DFT results

We ran r2SCAN+rVV10 on manganese-doped HfO2, monoclinic P21/c polymorph, 6.25% cation-site substitution, 3.12% of O sites vacant as compensation (σ = 0, single SQS configuration, Hf30Mn2O62) (remark: not checked against measurements) and found that its Hill bulk modulus is 210 GPa and its Hill shear modulus is 97 GPa. When charge-compensated V-doped polar orthorhombic ZrO2 (Pca2_1) with V on 12.5% and vacancies on 3.12% of the cation sites (σ = 0, single SQS configuration, Zr27V4O64) is calculated with r2SCAN+rVV10 (remark: not checked against measurements; uncertain, as one strain is very soft), the Hill bulk modulus is 172 GPa and the Hill shear modulus is 75 GPa. When the polar Pca2₁ phase of HfO2 with 12.5 cat.% Y and 12.5 cat.% Nb (σ = 0, single SQS configuration, Hf24Y4Nb4O64) is calculated with PBEsol (remark: not checked against measurements), the Hill bulk modulus is 200 GPa and the Hill shear modulus is 103 GPa. We ran r2SCAN+rVV10 on polar orthorhombic (Pca2_1) Hf0.5Zr0.5O2, La on 3.12% of cation sites, Ga on 3.12% of cation sites, compensating O vacancies on 1.56% of O sites (σ = 0, single SQS configuration, Hf15Zr15LaGaO63) (remark: not checked against measurements) and found that its Hill bulk modulus is 197 GPa and its Hill shear modulus is 105 GPa. We ran r2SCAN+rVV10 on tetragonal (P42/nmc) ZrO2 with Y on 6.25% of the cation sites, Gd on 6.25% of the cation sites and compensating vacancies on 3.12% of the O sites (stress-free, one quasi-random Zr28Y2Gd2O62 cell) (remark: not checked against measurements) and found that its Hill bulk modulus is 186 GPa and its Hill shear modulus is 58 GPa. We ran r2SCAN on polar o-HfO2 co-doped with cation-site Al (6.25%) and anion-site F (3.12%) (σ = 0, single SQS configuration, Hf30Al2O62F2) (remark: not checked against measurements) and found that its Hill bulk modulus is 199 GPa and its Hill shear modulus is 101 GPa. When erbium-doped Hf0.5Zr0.5O2, monoclinic P21/c polymorph, 18.8% cation-site substitution, 4.69% of O sites vacant as compensation (σ = 0, single SQS configuration, Hf13Zr13Er6O61) is calculated with r2SCAN+rVV10 (remark: not checked against measurements), the Hill bulk modulus is 179 GPa and the Hill shear modulus is 86 GPa. When (La, W)-codoped t-ZrO2 (P42/nmc) with dopants on 6.25% and 3.12% of cation sites, respectively (σ = 0, single SQS configuration, Zr29La2WO64) is calculated with r2SCAN+rVV10 (remark: not checked against measurements), the Hill bulk modulus is 188 GPa and the Hill shear modulus is 66 GPa. When polar orthorhombic (Pca21) Hf0.5Zr0.5O2 with Y on 6.25% of the cation sites, compensating vacancies on 1.56% of the O sites and uncompensated vacancies on 3.12% of the O sites (stress-free, one quasi-random Hf15Zr15Y2O61 cell) is calculated with PBEsol (remark: not checked against measurements), the Hill bulk modulus is 200 GPa and the Hill shear modulus is 95 GPa. We ran r2SCAN+rVV10 on P21/c Hf0.5Zr0.5O2 with 9.38% of the cations replaced by Ge (σ = 0, single SQS configuration, Zr15Hf14Ge3O64) (remark: not checked against measurements) and found that its Hill bulk modulus is 213 GPa and its Hill shear modulus is 90 GPa. We ran r2SCAN+rVV10 on polar orthorhombic (Pca21) ZrO2 with Sc on 6.25% of the cation sites, compensating vacancies on 1.56% of the O sites and uncompensated vacancies on 3.12% of the O sites (stress-free, one quasi-random Zr30Sc2O61 cell) (remark: not checked against measurements) and found that its Hill bulk modulus is 202 GPa and its Hill shear modulus is 98 GPa. When erbium-doped ZrO2, monoclinic P21/c polymorph, 18.8% cation-site substitution, 4.69% of O sites vacant as compensation (σ = 0, single SQS configuration, Zr26Er6O61) is calculated with r2SCAN+rVV10 (remark: not checked against measurements), the Hill bulk modulus is 173 GPa and the Hill shear modulus is 82 GPa. When indium-doped Hf0.5Zr0.5O2, monoclinic P21/c polymorph, 12.5% cation-site substitution, 3.12% of O sites vacant as compensation (σ = 0, single SQS configuration, Hf14Zr14In4O62) is calculated with r2SCAN+rVV10 (remark: not checked against measurements), the Hill bulk modulus is 197 GPa and the Hill shear modulus is 89 GPa. We ran r2SCAN+rVV10 on Sn-substituted ZrO2 with the tetragonal P42/nmc structure and an Sn cation fraction of 37.5% (σ = 0, single SQS configuration, Zr20Sn12O64) (remark: not checked against measurements) and found that its Hill bulk modulus is 159 GPa and its Hill shear modulus is 47 GPa. When polar orthorhombic (Pca2_1) HfO2, Y on 6.25% of cation sites, Si on 3.12% of cation sites, compensating O vacancies on 1.56% of O sites (σ = 0, single SQS configuration, Hf29Y2SiO63) is calculated with r2SCAN (remark: not checked against measurements), the Hill bulk modulus is 203 GPa and the Hill shear modulus is 100 GPa. We ran PBEsol on polar orthorhombic (space group No. 29) Hf0.5Zr0.5O2 with Ge on 3.12% of cation sites and uncompensated V_O on 3.12% of the O sublattice (σ = 0, single SQS configuration, Zr16Hf15GeO62) (remark: not checked against measurements) and found that its Hill bulk modulus is 195 GPa and its Hill shear modulus is 98 GPa.